DFT results

the gas-phase ion-pair formation e⁻ + AlH(NMe2) → AlH⁺ + NMe2⁻ + e⁻; CCSD(T)//ωB97X-D3(BJ) (remark: not checked against measurements); thermodynamic threshold (T = 0 K): 10.29 eV
the gas-phase dissociative ionization e⁻ + Mo(CO)4(NH3) → Mo(CO)3(NH3) + CO⁺ + 2 e⁻; B2GP-PLYP-D3(BJ)//ωB97X-D3(BJ) (remark: not checked against measurements); thermodynamic threshold (T = 0 K): 15.65 eV
dissociative electron capture by gaseous RuHCl2 to give RuCl2⁻ and atomic hydrogen; r2SCAN-D4//ωB97X-D3(BJ) (remark: not checked against measurements); thermodynamic threshold (T = 0 K): -0.02 eV
electron-impact polar dissociation of InS gas to S⁻ + In⁺; r2SCAN-D4//ωB97X-D3(BJ) (remark: not checked against measurements); thermodynamic threshold (T = 0 K): 7.00 eV
gas-phase electron-impact dissociative ionization e + Se(OH)2 → Se(OH)⁺ + OH + 2e; PBE0-D3(BJ)//ωB97X-D3(BJ) (remark: not checked against measurements); thermodynamic threshold (T = 0 K): 11.90 eV
gas-phase dissociative electron attachment e⁻ + i-C3F7CN → (CF3)2CCN + F⁻, parent molecule: heptafluoroisobutyronitrile; B2GP-PLYP-D3(BJ)//ωB97X-D3(BJ) (remark: not checked against measurements); thermodynamic threshold (T = 0 K): 0.75 eV
dissociative electron capture by gaseous CHClBrI to give CHClBr⁻ and atomic iodine; B2GP-PLYP-D3(BJ)//ωB97X-D3(BJ) (remark: not checked against measurements); thermodynamic threshold (T = 0 K): 0.43 eV
the gas-phase ion-pair formation e⁻ + AsHPh → AsPh⁺ + H⁻ + e⁻; PBE0-D3(BJ)//ωB97X-D3(BJ) (remark: not checked against measurements); thermodynamic threshold (T = 0 K): 9.96 eV